DFT results

hexagonal MoPdGe (space group P-62m) | PBEsol | D(E) averaged from about 0.2 eV below to about 0.2 eV above EF 0.873 states/eV per atom
cubic VAu7 (space group Fm-3m) | PBEsol | D(E) averaged from about 0.2 eV below to about 0.2 eV above EF 0.718 states/eV per atom | spin polarisation in the vicinity of the Fermi level 44.15 % | highest spin moment of any atom 2.514 μB